Computed values

r2SCAN+rVV10 run on Ac (100)/Pb2ZrTiO6 (110) [perovskite (100)] (remark: this method failed a lab check: work of separation) finished: work of separation = 2.51 J/m2
r2SCAN+rVV10 run on Ni(111) on Y2SiO5(−111) (X2 oxyorthosilicate structure) (remark: this method failed a lab check: a work of adhesion's change between two substrates) finished: work of separation = 1.21 J/m2, W_adh (upper limit 2 × metal surface energy) = 1.21 J/m2, equilibrium wetting angle θeq = 121 deg
r2SCAN+rVV10 run on Pm-3m RuAl(110) on Fm-3m Cu(110) finished: work of separation = 3.49 J/m2, shortest nearest-neighbour distance across the interface = 2.39 Å, contact potential difference Φ(RuAl) − Φ(Cu) = 0.317 eV
r2SCAN+rVV10 run on Bi2GeO5 (110)/TlI (111) finished: work of separation = 0.486 J/m2, shortest nearest-neighbour distance across the interface = 2.65 Å, dipole-induced potential shift at the interface = -0.818 eV
r2SCAN+rVV10 run on LaInO3 (110)/CaPdF6 (01-12) finished: work of separation = 0.906 J/m2, shortest nearest-neighbour distance across the interface = 2.25 Å, dipole-induced potential shift at the interface = -0.320 eV
r2SCAN+rVV10 run on InSb (110)/SnTe (100), coincidence cell 2 finished: work of separation = 0.470 J/m2, shortest nearest-neighbour distance across the interface = 2.97 Å, dipole-induced potential shift at the interface = 0.264 eV
r2SCAN+rVV10 run on Ar (100)/GaAs (100) finished: work of separation = 0.117 J/m2, shortest nearest-neighbour distance across the interface = 3.70 Å, dipole-induced potential shift at the interface = -0.148 eV
r2SCAN+rVV10 run on Sb (0001)/CaMoO4 (001) (remark: this method failed a lab check: work of separation) finished: work of separation = 0.291 J/m2